Simulation summary

At the GGA-PBE level, TlNaSe2 [I-42d] shows a volume per atom of 33 Å³/atom.

According to a learned potential, on a structure that the potential relaxed and DFT didn't, Ni3B2 [Fm-3m] has a MLIP-relaxed volume (no DFT relaxation) of 8.46 Å³/atom, a ΔEf with both energy and relaxation from an ML potential instead of DFT of -0.219 eV/atom and a MLIP energy above competing phases (MLIP-relaxed structure, no DFT relaxation) of 59 meV per atom.

At the r2SCAN+U level, Li2Fe2WO8 [P1] shows a ρ of 5.72 g/cm³ and a decomposition energy (negative if stable) of 124 meV per atom.

At the r2SCAN+rVV10 level, HgCaF4 [I41/amd] shows a magnetic moment per atom of 0.0 Bohr magnetons per atom.